First-principles data

Formula  Space group  Functional  Remark  Result  experiment
β-FeMoO4  C2/m  r²SCAN+U  the magnetic order is undecided  maximum on-site magnetic moment 3.46 μB; net magnetization 0.56 T  -
aluminium fluoride (AlF3)  Cmmm  DFT-r2SCAN  -  formation energy -3.9 eV per atom  AlF3 (R-3c): formation enthalpy -1505 kJ/mol (298 K)
Y-114 (BaYCo4O7)  Cm  r²SCAN+U  -  formation energy -2.0 eV per atom  -
Mo4Fe2C  Fd-3m  DFT-r2SCAN  -  maximum on-site magnetic moment 2.46 μB; net magnetization 0.54 T; magnitude of the spin polarization at the Fermi level 10 %; energy of the lowest non-ferromagnetic order relative to the ferromagnetic state 68 meV per magnetic atom  -